DFT results

Within r2SCAN, Cs2AlF6 in Fm-3m, cubic is found to have an average Bader volume of Cs of 35.2 Å^3, an average Bader volume of Al of 2.9 Å^3 and an average Bader volume of F of 16.1 Å^3. Within r2SCAN+rVV10, BaSnOTe in Pnma is found to have an average Bader volume of Ba of 26.2 Å^3, an average Bader volume of Sn of 25.6 Å^3, an average Bader volume of O of 16.0 Å^3 and an average Bader volume of Te of 43.6 Å^3. Tl2H2Te in R-3m, rhombohedral was studied in r2SCAN+rVV10, where its average Bader volume of Tl equals 31.6 Å^3, its average Bader volume of H equals 7.2 Å^3 and its average Bader volume of Te equals 42.8 Å^3. Y7Cu2Te2 in Imm2 was studied in r2SCAN, where its average Bader volume of Y equals 21.4 Å^3, its average Bader volume of Cu equals 34.9 Å^3 and its average Bader volume of Te equals 40.3 Å^3. Ti2Mo in I4/mmm, tetragonal was studied in r2SCAN, where its average Bader volume of Ti equals 12.8 Å^3 and its average Bader volume of Mo equals 24.1 Å^3. MgCdO2 in R-3m was studied in r2SCAN, where its average Bader volume of Mg equals 4.7 Å^3, its average Bader volume of Cd equals 13.3 Å^3 and its average Bader volume of O equals 13.3 Å^3. ordered YAs0.5P0.5 in R-3m, rhombohedral was studied in r2SCAN, where its average Bader volume of Y equals 15.3 Å^3, its average Bader volume of As equals 33.1 Å^3 and its average Bader volume of P equals 31.5 Å^3. LiBaUSe3 in P21/m was studied in r2SCAN+rVV10, where its average Bader volume of Li equals 3.5 Å^3, its average Bader volume of Ba equals 27.9 Å^3, its average Bader volume of U equals 22.8 Å^3 and its average Bader volume of Se equals 38.2 Å^3. Within r2SCAN+U, Ti6O7 in P-1, triclinic is found to have an average Bader volume of Ti of 9.5 Å^3 and an average Bader volume of O of 12.2 Å^3. Within r2SCAN+rVV10, Tl2ZrBr5F in I4mm, tetragonal is found to have an average Bader volume of Tl of 32.8 Å^3, an average Bader volume of Zr of 11.9 Å^3, an average Bader volume of Br of 34.8 Å^3 and an average Bader volume of F of 19.2 Å^3. CsTlSiS3 in P-1 was studied in r2SCAN+rVV10, where its average Bader volume of Cs equals 37.4 Å^3, its average Bader volume of Tl equals 32.7 Å^3, its average Bader volume of Si equals 5.9 Å^3 and its average Bader volume of S equals 33.6 Å^3. Pt8B2P in C2/m, monoclinic was studied in r2SCAN, where its average Bader volume of Pt equals 16.8 Å^3, its average Bader volume of B equals 5.7 Å^3 and its average Bader volume of P equals 10.8 Å^3.